Calculated properties

Formula, Symmetry, Case, Theory, Remark, Result
Y₃InN (yttrium indium nitride), Pm-3m, at the lattice parameters of Y₃TiN, SevenNet-l3i5 (machine-learned potential), -, shear modulus (Hill average) 40.85 GPa; Young's modulus (Hill average) 104.4 GPa; elastic constant C11 137.8 GPa; elastic constant C12 48.55 GPa; elastic constant C44 38.52 GPa; Poisson's ratio (Hill average) 0.278
Zr₃VCN₃, P4/mmm, -, MACE-MPA-0 (machine-learned potential), not the ground state, shear modulus (Hill average) 144.5 GPa; Young's modulus (Hill average) 361.9 GPa; elastic constant C11 476.5 GPa; elastic constant C12 113.0 GPa; elastic constant C13 126.8 GPa; elastic constant C33 504.9 GPa